We ran transition-state theory on ωB97M-V//r2SCAN+rVV10 on the reaction O-H* + Hf(NMe2)4 → O-Hf(NMe2)3* + HNMe2 (Hf(NMe2)4 = tetrakis(dimethylamido)hafnium) at a full inhibitor layer of pivalic acid (bound by tBuCOOH + OH* → C5H9O2* + H2O; 2.8 per nm²), less one molecule per cell, on a-SiO$_{2}$ with a surface OH coverage of 4.1 per nm² (1.45 nm² supercell, gas pressure 10 Pa) (remark: not checked against measurements; from a constrained structure, not a true saddle; one patch of a glass that a learned potential made; the slab has a lower form; the true top may be higher; with estimated vibrations) and found that its log10 of net reaction events per site per second at 150 °C, disregarding competing reactions is 3.0, its log10 of net reaction events per site per second at 250 °C, disregarding competing reactions is 1.4 and its log10 of net reaction events per site per second at 350 °C, disregarding competing reactions is 0.3. We ran transition-state theory on HSE06-D3(BJ)//r2SCAN+rVV10 on the reaction C4H9S* → C4H8 + S* + H* at a full inhibitor layer of butanethiol (bound by BuSH + OH* → C4H9S* + H2O; 3.3 per nm²) on a-HfO$_{2}$ with a surface OH coverage of 6.7 per nm² (supercell area of 1.19 nm²) (remark: r2SCAN+rVV10 missed its lab check on layers' densities and losses; one patch of a glass that a learned potential made; with estimated vibrations) and found that its log10 of net reaction events per site per second at 150 °C, disregarding competing reactions is -12.5, its log10 of net reaction events per site per second at 250 °C, disregarding competing reactions is -7.7, its log10 of net reaction events per site per second at 350 °C, disregarding competing reactions is -4.5 and its log10 of net reaction events per site per second at 450 °C, disregarding competing reactions is -2.1. When the reaction [C5H4N]* + Mo(CO)6 → [C5H4N]Mo(CO)5* + CO at a full inhibitor layer of pyridine (bound by pyridine → C5H4N* + ½ H2; 4.7 per nm²) on clean (110) facet of W (1.48 nm² supercell, gas pressure 10 Pa) is calculated with transition-state theory on optB88-vdW//r2SCAN+rVV10 (remark: not checked against measurements; a higher saddle may lie on the way; with estimated vibrations), the log10 of net reaction events per site per second at 150 °C, disregarding competing reactions is -34.5, the log10 of net reaction events per site per second at 250 °C, disregarding competing reactions is -28.4 and the log10 of net reaction events per site per second at 350 °C, disregarding competing reactions is -24.2. We ran transition-state theory on rev-vdW-DF2//r2SCAN+rVV10 on the reaction MoCl5 → MoCl5* (between the inhibitors) at a full inhibitor layer of acetic acid (bound by AcOH → C2H3O2* + ½ H2; 6.7 per nm²), less one molecule per cell, on clean (111) facet of Cu (1.48 nm² supercell, gas pressure 10 Pa) (remark: not checked against measurements; from a constrained structure, not a true saddle; the adsorbed precursor is ionized, so this holds only at about one per cell; the inhibitors move aside, over an unknown barrier; the product can fall back, so it assumes a further step that takes 1 s; the top may be a constrained point on the way into the layer; with estimated vibrations) and found that its log10 of net reaction events per site per second at 250 °C, disregarding competing reactions is 0.3, its log10 of net reaction events per site per second at 400 °C, disregarding competing reactions is -2.8 and its log10 of net reaction events per site per second at 550 °C, disregarding competing reactions is -4.7. We ran transition-state theory on optB88-vdW//r2SCAN+rVV10 on the reaction C5HF6O2* + H* → Hhfac at a full inhibitor layer of hexafluoroacetylacetone (enol) (bound by Hhfac + OH* → C5HO2F6* + H2O; 2.7 per nm²) on a-Al$_{2}$O$_{3}$ with a surface OH coverage of 7.2 per nm² (supercell area of 1.11 nm²) (remark: r2SCAN+rVV10 missed its lab check on layers' densities and losses; one patch of a glass that a learned potential made; the loss may only thin the layer; the slab has a lower form) and found that its log10 of net reaction events per site per second at 150 °C, disregarding competing reactions is -3.9, its log10 of net reaction events per site per second at 250 °C, disregarding competing reactions is 0.5, its log10 of net reaction events per site per second at 350 °C, disregarding competing reactions is 3.4 and its log10 of net reaction events per site per second at 450 °C, disregarding competing reactions is 5.5. When the reaction O-H* + Mo(MeCp)(CO)2(NO) → O-Mo(CO)2(NO)* + MeCpH (Mo(MeCp)(CO)2(NO) = dicarbonyl(methylcyclopentadienyl)(nitrosyl)molybdenum) on TiN(111) with a full monolayer of O at the next-layer N lattice sites and 1/3 ML H bonded to O (0.93 nm² supercell, gas pressure 10 Pa) is calculated with transition-state theory on r2SCAN+rVV10 (remark: this method missed its lab check on sticking probabilities; the path was followed in a higher electronic state), the log10 of net reaction events per site per second at 150 °C, disregarding competing reactions is -8.9, the log10 of net reaction events per site per second at 250 °C, disregarding competing reactions is -7.5, the log10 of net reaction events per site per second at 350 °C, disregarding competing reactions is -6.6 and the log10 of net reaction events per site per second at 450 °C, disregarding competing reactions is -6.0. When the reaction Hf(NMe2)4 → Hf(NMe2)3* + NMe2* (Hf(NMe2)4 = tetrakis(dimethylamido)hafnium) on a-TiO$_{2}$ with a surface OH coverage of 4.1 per nm² (1.46 nm² supercell, gas pressure 10 Pa) is calculated with transition-state theory on HSE06-D3(BJ)//r2SCAN+rVV10 (remark: r2SCAN+rVV10 missed its lab check on sticking probabilities; one patch of a glass that a learned potential made; the product can fall back, so it assumes a further step that takes 1 s; with estimated vibrations), the log10 of net reaction events per site per second at 150 °C, disregarding competing reactions is -6.8, the log10 of net reaction events per site per second at 250 °C, disregarding competing reactions is -5.2, the log10 of net reaction events per site per second at 350 °C, disregarding competing reactions is -6.0 and the log10 of net reaction events per site per second at 450 °C, disregarding competing reactions is -7.8. We ran transition-state theory on optB88-vdW//r2SCAN+rVV10 on the reaction Ru(tmm)(CO)3 → Ru(tmm)(CO)2* + CO (Ru(tmm)(CO)3 = tricarbonyl(trimethylenemethane)ruthenium) at a full inhibitor layer of bis(dimethylamino)dimethylsilane (bound by SiMe2(NMe2)2 + H* → SiC4H12N* + C2H7N; 1.9 per nm²) on model ruthenium native oxide, disordered RuO$_{2}$ on Ru(0001), OH density 3.8 per nm² (1.57 nm² supercell, gas pressure 10 Pa) (remark: not checked against measurements; a spectator ligand has slipped on or left its metal; from a constrained structure, not a true saddle; its electronic state is in doubt; one patch of a glass that a learned potential made; the constraint may raise the top; the true top may be higher; with estimated vibrations) and found that its log10 of net reaction events per site per second at 150 °C, disregarding competing reactions is -26.2, its log10 of net reaction events per site per second at 250 °C, disregarding competing reactions is -21.4 and its log10 of net reaction events per site per second at 350 °C, disregarding competing reactions is -18.1.